DFT results

When In$_{3}$BiO$_{6}$ [R3] is calculated with GGA-PBEsol, the reciprocal of the direction-averaged inverse hole effective mass is 2.315 m_e, the G$_{VRH}$ is 52.53 GPa, the E$_{Hill}$ is 140.7 GPa, the single-crystal elastic constant C11 is 248.5 GPa and the single-crystal elastic constant C12 is 141.3 GPa.
We ran GGA-PBE on TaHf$_{2}$YO$_{8}$ [I-4] and found that its reciprocal of the direction-averaged inverse hole effective mass is 1.835 m_e.